Simulation summary

When a Ga atom (neighbours O at 1.79, 1.85, 1.87 and 1.89 Å; nearest metal Zn at 3.12 Å; 4.51 Å from the defect) at an O vacancy (charge +1; the missing O was bonded to 1 In, 1 Ga and 2 Zn; nearest metals Ga at 1.9 Å, In at 2.2 Å, Zn at 2.4 Å, Zn at 2.6 Å and Ga at 3.4 Å) in non-crystalline InGaZnO$_4$ formed by cooling at 270 kelvin per picosecond is calculated with r²SCAN (remark: a learned potential made the glass; this form is never the stable one in HSE06), the net s spin on the atom (in its PAW sphere) is 0.003 electrons, the net p spin on the atom (in its PAW sphere) is 0.003 electrons and the net d spin on the atom (in its PAW sphere) is 0.001 electrons.